Simulation summary

Crystal & Space group & Case & Theory & Remark & Result \\
\hline
H:Si$_{0.5}$Ge$_{0.5}$(100)-2×1 with both atoms of every dimer singly H-terminated & - & band of the C-C stretch of CH3 bonded to C (mixed with the rock of CH3 bonded to C; the higher in wavenumber of 2 such; 3 modes per cell) at the reacting site after the step Si-H* + Hf(NEtMe)4 → Si-Hf(NEtMe)3* + HNEtMe, 1.2 nm² cell & rev-vdW-DF2 & one random arrangement of the alloy; the product may have lower forms & ω$_{harm}$ (intensity-weighted mean) 1043 cm-1 \\
HfZrO4 & Pc & Zn on Hf's site, net spin 0 μB at charge 0 and 1 μB at charge -1 & HISS & a lower electronic state was found; one charge is never the lowest (negative U); one vibration describes it poorly; the host also self-traps holes; such barriers missed their lab check, and real ones can be far lower & classical barrier for hole capture at charge state -1 (configuration-coordinate diagram) 0.52 eV \\
a single Ti adatom on Co(0001) under 1.5% of biaxial tension & - & - & RPBE & the same calculation in r2SCAN+rVV10 missed its lab check on metal adatoms & adsorption energy referenced to the isolated gas-phase atom (negative if bound) -4.799 eV \\
HfO2 & Pca21 & F on O's site next to Ti on Hf's site, charge +2, spin 1/2, on the O site with 3 Hf at a mean 2.10 Å, about C1 symmetry, nucleus: Hf with 7 O at 2.11 to 2.22 Å, 2.16 Å from the atom with the most spin & HSE06 hybrid DFT & hardly checked against measurements for such a metal; the electron may be partly the host's own; the isotropic part lacks core polarization & smallest-magnitude principal value of the ¹⁷⁷Hf hyperfine tensor -14.6 MHz; ¹⁷⁷Hf principal hyperfine coupling constant (middle by magnitude) -14.7 MHz; ¹⁷⁷Hf principal hyperfine coupling constant (largest in magnitude) -16.3 MHz \\
added Ru atom in a-ZrSiO$_4$ & - & Fermi level at mid-gap & HSE06 on r2SCAN geometries & not checked against measurements; a learned potential made the glass & most stable charge state 2 e \\
the reaction CH3CH2OH* → CH3CH2O* + H* on Ru(0001) precovered with 2.0 CH2CHCHCH2 per nm² & - & 1.02 nm² cell & r2SCAN+rVV10//rev-vdW-DF2 & the same calculation in rev-vdW-DF2 missed its lab check on clean surfaces' barriers; it binds differently on the clean surface & TS energy shift, covered minus clean surface, gas-referenced 0.07 eV \\
gallium antimonide & F$\bar{4}$3m, No. 216 & Sb PKA, bonded to 4 Ga, 144-atom cell at 0 K, kicked about 3° off [-1-1-1], 3° from pointing at a bonded neighbour, on a line that passes 0.1 Å from the Ga atom 2.6 Å ahead & r2SCAN molecular dynamics & not checked against measurements; from the kinematics of one head-on collision with a free atom & minimum xenon ion kinetic energy to reach the recoil threshold for any stable defect 7.94 eV; threshold electron energy for any lasting knock-on damage 332 keV \\
hafnium nitride & Fm$\bar{3}$m, No. 225 & C at a vacancy trap on the Hf sublattice, C next to 1 N, host N displaced off the lattice sites, including the vacancy's formation, C taken from diamond, removed Hf referred to the pure element & r2SCAN+rVV10 on rescaled r2SCAN geometries & not checked against measurements & solution energy without ZPE correction 4.89 eV \\